HISS run on near-interfacial O_i defect in an a-HfO2/a-In2O3 stack, in a-HfO2 2.4 Å from interface 1, nearest neighbours 1 Hf + 2 O when q = +2, 2 Hf + 2 In when q = -2 (remark: one site in one model; shallow levels aren't counted; the defect moves or rebonds away from this site; its depth differs with its charge) finished: q(E_F = E_VBM), a-In2O3 = 2 e, equilibrium defect charge in the n-type limit, E_F = E_C of amorphous In2O3 = -2 e